{"formula": "gaseous GeCl(NH2)2", "case": "name: diamidochlorogermanium", "xc": "ωB97X-D3(BJ)", "distance between the germanium and chlorine atoms [Å]": 2.187, "Ge(center)–N(ligand) distance [Å]": 1.831, "min ∠Cl-Ge-N [°]": 103, "widest angle at germanium between Ge–Cl and Ge–N bonds [°]": 114, "N–Ge–N angle [°]": 104}